Simulation summary

Task: estimate the BEEF-vdW on rescaled rev-vdW-DF2 geometries result for a layer of atomic F on the Mo(111) surface (5.8 F atoms/nm²) (remark: the same calculation in rev-vdW-DF2 missed its lab check on pure metals; metastable, as a structure with another adatom moved lies lower).
Answer: per-F average adsorption energy relative to gaseous HF minus one-half gaseous H2, negative if exothermic -1.56 eV

Q: What does rev-vdW-DF2 give for a layer of atomically adsorbed F on the CoAl(110) face terminated by both Al and Co (F coverage of 10.3 atoms/nm²) (remark: this method missed its lab check on pure metals; magnetic, but relaxed without spin; metastable, as a structure with another adatom moved lies lower)?
A: The per-F average adsorption energy relative to gaseous HF minus one-half gaseous H2, negative if exothermic is -1.04 eV.